{"compound": "amorphous phase of In-Ga-Zn-O with 2:3:1 cation stoichiometry", "system": "O atom (bonded to 3 In and 1 Ga; 2.96 Å from the defect) at an O vacancy (charge 0; the missing O was bonded to 2 In and 2 Ga; nearest metals Ga at 1.6 Å, In at 1.8 Å, In at 2.5 Å, Ga at 2.8 Å and Zn at 2.9 Å)", "method": "LAK on r2SCAN geometries", "remark": "such values missed their lab check; a learned potential made the glass; the sign means little, as η is near 1", "¹⁷O C_Q [MHz]": -2.84}
{"compound": "amorphous phase of In-Ga-Zn-O with 10:1:1 cation stoichiometry", "system": "O atom (bonded to 4 In at 2.07 to 2.28 Å), defect-free, melt-quenched sample 7", "method": "HSE06 on r2SCAN geometries", "remark": "such values missed their lab check; a learned potential made the glass", "¹⁷O C_Q [MHz]": -2.44}
{"compound": "amorphous InGaZnO4 (cooled at 270 K/ps)", "system": "O atom (bonded to 1 In and 3 Zn; 3.99 Å from the defect) at an O vacancy with one H 3.5 Å away (charge -1; as H on metal; the missing O was bonded to 1 In and 3 Zn; the metals nearest to the vacant site are In at 1.6 Å, In at 1.8 Å, Zn at 2.0 Å, Zn at 3.6 Å and In at 3.9 Å)", "method": "HSE06 on r2SCAN geometries", "remark": "such values missed their lab check; a learned potential made the glass; metals trap two of the electrons, and in HSE06 such forms are almost never as stable as charge +1; includes a lasting rearrangement of the glass", "¹⁷O C_Q [MHz]": 2.20}
{"compound": "amorphous In-Ga-Zn oxide (In:Ga:Zn = 1:3:2)", "system": "O atom (bonded to 2 Ga and 2 Zn; 3.43 Å from the defect) at interstitial H (charge -1; as a hydroxyl; nearest metals Zn at 2.4 Å, Ga at 2.4 Å, In at 2.7 Å, Zn at 2.8 Å and Zn at 2.8 Å)", "method": "DFT (r2SCAN)", "remark": "such values missed their lab check; a learned potential made the glass; metals trap two of the electrons, and in HSE06 such forms are almost never as stable as charge +1; the sign means little, as η is near 1", "¹⁷O C_Q [MHz]": 1.82, "electric-field-gradient (EFG) asymmetry η": 0.94}
{"compound": "non-crystalline Ga-Zn oxide of metal composition Ga:Zn = 1:5", "system": "O atom (bonded to 1 Ga and 3 Zn; to 1 Ga and 2 Zn without the defect; 3.87 Å from the defect) at an O vacancy (charge 0; the missing O was bonded to 1 Ga and 3 Zn; nearest metals Ga at 1.6 Å, Zn at 1.7 Å, Zn at 2.6 Å, Zn at 2.8 Å and Ga at 3.2 Å)", "method": "HSE06 on r2SCAN geometries", "remark": "such values missed their lab check; a learned potential made the glass", "¹⁷O C_Q [MHz]": 4.61}
{"compound": "amorphous phase of In-Ga-Zn-O with 3:1:1 cation stoichiometry", "system": "O atom (bonded to 2 In and 1 Zn; to 2 In and 2 Zn without the defect; 3.00 Å from the defect) at an O vacancy holding one H (charge -1; as H on metal; the missing O was bonded to 2 In and 2 Zn; nearest metals Zn at 1.7 Å, In at 2.2 Å, Zn at 2.3 Å, In at 2.6 Å and Zn at 3.7 Å)", "method": "DFT (r2SCAN)", "remark": "such values missed their lab check; a learned potential made the glass; it may ionize in a larger cell; metals trap two of the electrons, and in HSE06 such forms are almost never as stable as charge +1", "¹⁷O C_Q [MHz]": 4.41, "electric-field-gradient (EFG) asymmetry η": 0.29}
{"compound": "amorphous phase of In-Ga-Zn-O with 1:4:1 cation stoichiometry", "system": "O atom (bonded to 1 In and 2 Ga; 3.49 Å from the defect) (the lower in coupling of 2 such) at interstitial H (charge -1; as a hydroxyl; nearest metals Ga at 2.3 Å, Ga at 2.5 Å, Ga at 2.5 Å, Ga at 2.9 Å and In at 3.3 Å)", "method": "DFT (r2SCAN)", "remark": "such values missed their lab check; a learned potential made the glass; metals trap two of the electrons, and in HSE06 such forms are almost never as stable as charge +1; includes a lasting rearrangement of the glass", "¹⁷O C_Q [MHz]": 4.57, "electric-field-gradient (EFG) asymmetry η": 0.64}
{"compound": "In2O3 in the amorphous phase", "system": "O atom (bonded to 3 In at 2.08 to 2.15 Å), defect-free, melt-quenched sample 6", "method": "DFT (r2SCAN)", "remark": "such values missed their lab check; a learned potential made the glass", "¹⁷O C_Q [MHz]": 3.85, "electric-field-gradient (EFG) asymmetry η": 0.57}
{"compound": "non-crystalline In-Ga oxide of metal composition In:Ga = 2:1", "system": "O atom (bonded to 3 In; 3.15 Å from the defect) at an O vacancy holding two H (charge 0; as two H on metals; the missing O was bonded to 4 In; nearest metals In at 2.2 Å, In at 2.2 Å, In at 2.3 Å, In at 2.4 Å and Ga at 3.7 Å)", "method": "HSE06 on r2SCAN geometries", "remark": "such values missed their lab check; a learned potential made the glass", "¹⁷O C_Q [MHz]": 5.95}
{"compound": "amorphous phase of In-Ga-Zn-O with 1:1:4 cation stoichiometry", "system": "O atom (bonded to 1 In, 1 Ga and 1 Zn; 3.15 Å from the defect) at an O vacancy (charge 0; the missing O was bonded to 3 Zn; nearest metals Zn at 1.6 Å, Zn at 1.7 Å, Zn at 2.1 Å, Zn at 3.0 Å and Zn at 3.0 Å)", "method": "LAK on r2SCAN geometries", "remark": "such values missed their lab check; a learned potential made the glass", "¹⁷O C_Q [MHz]": 3.66}
{"compound": "amorphous phase of In-Ga-Zn-O with 2:1:2 cation stoichiometry", "system": "O atom (bonded to 2 In and 1 Ga at 1.85 to 2.07 Å), defect-free, melt-quenched sample 6", "method": "HSE06 on r2SCAN geometries", "remark": "such values missed their lab check; a learned potential made the glass", "¹⁷O C_Q [MHz]": 5.03}
{"compound": "amorphous In-Zn oxide (In:Zn = 1:2)", "system": "O atom (bonded to 1 In and 3 Zn at 1.95 to 2.17 Å), defect-free, quenched sample 7", "method": "HSE06 on r2SCAN geometries", "remark": "such values missed their lab check; a learned potential made the glass", "¹⁷O C_Q [MHz]": -2.02}
{"compound": "non-crystalline In-Zn oxide of metal composition In:Zn = 2:1", "system": "O atom (bonded to 4 In; 3.51 Å from the defect) at an O vacancy holding two H (charge +2; as one H on metal and a hydroxyl; the missing O was bonded to 4 In; nearest metals In at 1.9 Å, In at 2.4 Å, In at 2.5 Å, In at 2.9 Å and Zn at 3.5 Å)", "method": "HSE06 on r2SCAN geometries", "remark": "such values missed their lab check; a learned potential made the glass; the sign means little, as η is near 1", "¹⁷O C_Q [MHz]": 2.90}
{"compound": "amorphous Ga-Zn oxide (Ga:Zn = 5:1)", "system": "O atom (bonded to 2 Ga and 1 Zn; 3.83 Å from the defect) at interstitial H (charge -1; as a hydroxyl; nearest metals Ga at 2.4 Å, Ga at 2.5 Å, Ga at 2.6 Å, Ga at 3.1 Å and Ga at 3.2 Å)", "method": "LAK on r2SCAN geometries", "remark": "such values missed their lab check; a learned potential made the glass; metals trap two of the electrons; includes a lasting rearrangement of the glass", "¹⁷O C_Q [MHz]": 5.43}
{"compound": "amorphous phase of In-Ga-Zn-O with 1:1:2 cation stoichiometry", "system": "O atom (bonded to 2 Ga and 1 Zn; 3.54 Å from the defect) at an O vacancy (charge +2; the missing O was bonded to 1 Ga and 3 Zn; nearest metals Zn at 2.1 Å, Zn at 2.3 Å, Ga at 2.9 Å, Zn at 2.9 Å and Zn at 3.4 Å)", "method": "HSE06 on r2SCAN geometries", "remark": "such values missed their lab check; a learned potential made the glass", "¹⁷O C_Q [MHz]": 4.76}
{"compound": "non-crystalline In-Ga oxide of metal composition In:Ga = 3:1", "system": "O atom (bonded to 5 In; to 4 In without the defect; 2.71 Å from the defect) at interstitial H (charge -1; as H on metal; nearest metals In at 1.8 Å, In at 1.9 Å, In at 2.9 Å, In at 3.2 Å and In at 3.3 Å)", "method": "LAK on r2SCAN geometries", "remark": "such values missed their lab check; a learned potential made the glass; usually not the lowest form at this charge", "¹⁷O C_Q [MHz]": -1.88}
{"compound": "amorphous phase of In-Ga-Zn-O with 2:1:3 cation stoichiometry", "system": "O atom (bonded to 2 In and 2 Zn; 3.29 Å from the defect) at an O vacancy (charge +2; the missing O was bonded to 2 In and 2 Zn; nearest metals In at 2.4 Å, In at 2.4 Å, Zn at 2.6 Å, Zn at 3.4 Å and Zn at 3.5 Å)", "method": "LAK on r2SCAN geometries", "remark": "such values missed their lab check; a learned potential made the glass", "¹⁷O C_Q [MHz]": 3.60}
{"compound": "amorphous Ga-Zn oxide (Ga:Zn = 2:1)", "system": "O atom (bonded to 2 Ga and 1 Zn; 2.80 Å from the defect) at an O vacancy holding two H (charge +2; as one H on metal and a hydroxyl; the missing O was bonded to 2 Ga and 1 Zn; nearest metals Ga at 1.8 Å, Ga at 1.9 Å, Zn at 3.2 Å, Ga at 3.4 Å and Ga at 3.5 Å)", "method": "DFT (r2SCAN)", "remark": "such values missed their lab check; a learned potential made the glass", "¹⁷O C_Q [MHz]": 4.02, "electric-field-gradient (EFG) asymmetry η": 0.68}
{"compound": "non-crystalline Ga-Zn oxide of metal composition Ga:Zn = 1:2", "system": "O atom (bonded to 4 Zn at 1.87 to 2.11 Å), defect-free, melt-quenched sample 4", "method": "DFT (r2SCAN)", "remark": "such values missed their lab check; a learned potential made the glass", "¹⁷O C_Q [MHz]": 2.67, "electric-field-gradient (EFG) asymmetry η": 0.40}
{"compound": "amorphous phase of In-Ga-Zn-O with 3:2:1 cation stoichiometry", "system": "O atom (bonded to 2 In and 1 Ga; to 2 In, 1 Ga and 1 Zn without the defect; 3.67 Å from the defect) at interstitial H (charge +1; as a hydroxyl; nearest metals In at 2.4 Å, In at 2.6 Å, Ga at 3.0 Å, In at 3.1 Å and In at 3.3 Å)", "method": "LAK on r2SCAN geometries", "remark": "such values missed their lab check; a learned potential made the glass", "¹⁷O C_Q [MHz]": -4.22}
{"compound": "non-crystalline In-Zn oxide of metal composition In:Zn = 5:1", "system": "O atom (bonded to 3 In and 1 Zn; 2.31 Å from the defect) at interstitial H (charge -1; as H on metal; nearest metals In at 1.8 Å, In at 2.2 Å, In at 2.8 Å, In at 3.0 Å and In at 3.3 Å)", "method": "HSE06 on r2SCAN geometries", "remark": "such values missed their lab check; a learned potential made the glass; the structure isn't a minimum in HSE06; usually not the lowest form at this charge", "¹⁷O C_Q [MHz]": 4.60}
{"compound": "non-crystalline In-Ga oxide of metal composition In:Ga = 1:1", "system": "O atom (bonded to 5 In at 2.21 to 2.55 Å), defect-free, melt-quenched sample 5", "method": "DFT (r2SCAN)", "remark": "such values missed their lab check; a learned potential made the glass", "¹⁷O C_Q [MHz]": 1.75, "electric-field-gradient (EFG) asymmetry η": 0.67}
{"compound": "amorphous In-Ga oxide (In:Ga = 1:5)", "system": "O atom (bonded to 3 Ga at 1.91 to 1.94 Å), defect-free, quenched sample 8", "method": "HSE06 on r2SCAN geometries", "remark": "such values missed their lab check; a learned potential made the glass", "¹⁷O C_Q [MHz]": 4.48}
{"compound": "non-crystalline In-Ga oxide of metal composition In:Ga = 1:2", "system": "O atom (bonded to 3 Ga; 2.10 Å from the defect) at an O vacancy (charge 0; the missing O was bonded to 1 In and 2 Ga; nearest metals Ga at 1.6 Å, In at 1.7 Å, Ga at 1.9 Å, Ga at 3.0 Å and Ga at 3.4 Å)", "method": "HSE06 on r2SCAN geometries", "remark": "such values missed their lab check; a learned potential made the glass", "¹⁷O C_Q [MHz]": 4.97}